Computed values

Rh3GeBi2 in Cmc2_1, no. 36
functional: r2SCAN
width of the hyperbolic region: 0.00 eV
mean ε2 over 800–2500 nm (interband only, no Drude term): 42

Ti5Co in P6_3/mmc, no. 194
functional: r2SCAN
width of the hyperbolic region: 0.00 eV
mean ε2 over 800–2500 nm (interband only, no Drude term): 54

CaLaRh5As2 in P4/mmm, no. 123
functional: r2SCAN
width of the hyperbolic region: 0.00 eV
mean ε2 over 800–2500 nm (interband only, no Drude term): 39

ScGe2 (scandium digermanide) in I4_1/amd, no. 141
functional: r2SCAN
width of the hyperbolic region: 0.00 eV
mean ε2 over 800–2500 nm (interband only, no Drude term): 39

CaMg14Zr in P-6m2
functional: r2SCAN
width of the hyperbolic region: 0.00 eV
mean ε2 over 800–2500 nm (interband only, no Drude term): 62

Sc6Ni2Pt in Immm, no. 71
functional: r2SCAN
width of the hyperbolic region: 0.00 eV
mean ε2 over 800–2500 nm (interband only, no Drude term): 33

Y2CuGa3 in Pmm2, no. 25
functional: r2SCAN
width of the hyperbolic region: 0.00 eV
mean ε2 over 800–2500 nm (interband only, no Drude term): 23

MgTi2Pt3 in P4/mmm, no. 123
functional: r2SCAN
width of the hyperbolic region: 0.00 eV
mean ε2 over 800–2500 nm (interband only, no Drude term): 41

Ca4In3Ga in P4/mmm
functional: r2SCAN
width of the hyperbolic region: 0.00 eV
mean ε2 over 800–2500 nm (interband only, no Drude term): 14

SrPt3ZnB in P6/mmm
functional: r2SCAN
width of the hyperbolic region: 0.00 eV
mean ε2 over 800–2500 nm (interband only, no Drude term): 31

Ti2VB6 in P6/mmm
functional: r2SCAN
width of the hyperbolic region: 0.00 eV
mean ε2 over 800–2500 nm (interband only, no Drude term): 24

Sc4HfRh5 in P4/mmm, no. 123
functional: r2SCAN
width of the hyperbolic region: 0.00 eV
mean ε2 over 800–2500 nm (interband only, no Drude term): 29

Zr3CoZn in C2/m, no. 12
functional: r2SCAN
width of the hyperbolic region: 0.00 eV
mean ε2 over 800–2500 nm (interband only, no Drude term): 50

Ti2ZnAl3 in Cmmm, no. 65
functional: r2SCAN
width of the hyperbolic region: 0.00 eV
mean ε2 over 800–2500 nm (interband only, no Drude term): 32

Au4Zn5Al in C2/m, no. 12
functional: r2SCAN
width of the hyperbolic region: 0.00 eV
mean ε2 over 800–2500 nm (interband only, no Drude term): 51

YMg4Ag in P-62m, no. 189
functional: r2SCAN
width of the hyperbolic region: 0.00 eV
mean ε2 over 800–2500 nm (interband only, no Drude term): 44